- Al2 Ca1 Se1 Te3 (P1): DFT-r2SCAN shear modulus (Hill average) 9.99 GPa, Young's modulus (Hill average) 26.25 GPa, Poisson's ratio (Hill average) 0.313, longitudinal speed of sound in a polycrystal 3.024 km/s, transverse speed of sound in a polycrystal 1.577 km/s, elastic Debye temperature 164.1 K
- Na2CaCl4 (Cmmm): PET-OMat-S (machine-learned potential) shear modulus (Hill average) 9.53 GPa, Young's modulus (Hill average) 23.63 GPa, Poisson's ratio (Hill average) 0.240, longitudinal speed of sound in a polycrystal 3.751 km/s, transverse speed of sound in a polycrystal 2.194 km/s, elastic Debye temperature 240.5 K
- Cu2ZnSiS2Se2 (C2): DFT-HSE06 calculated band gap 2.0 eV
- baddeleyite-type TiO2 (P21/c): B3PW91 calculated band gap 4.1 eV; vs lab value: TiO2 (TiO2(B)): band gap 3.0 eV (n-type)
- Ga1 P1 Se3 Te1 (P1): DFT-HSE06 calculated band gap 1.5 eV
- Ag2 Al1 Pd2 (I4/mmm): DFT-PBEsol volume 15 Å³/atom
- NbSSe (P3m1): r2SCAN+D3(BJ) density 5.405 g/cm³, mean distance to the nearest neighbour 2.524 Å, lattice constant a 3.396 Å, lattice constant c 25.10 Å, mean distance from the Nb site to its 6 nearest neighbours 2.536 Å
- Ag2Al (Cm): DFT-PBEsol (remark: without LO-TO splitting) highest zone-center phonon frequency 261 cm-1